Computed values

| Formula | System | Method | Remark | C_Q(¹¹⁵In) [MHz] |
|---|---|---|---|---|
| In-Ga-Zn oxide (amorphous, 1:2:1 metal atomic ratio) | In atom (bonded to 5 O; 3.95 Å from the defect) at an O vacancy holding one H (charge +1; as H on metal; the missing O was bonded to 1 In, 2 Ga and 1 Zn; nearest metals Ga at 1.8 Å, In at 2.0 Å, Ga at 2.5 Å, Zn at 2.6 Å and Ga at 3.7 Å) | HSE06 on r²SCAN geometries | such values missed their lab check, which had only other elements; a learned potential made the glass | 304 |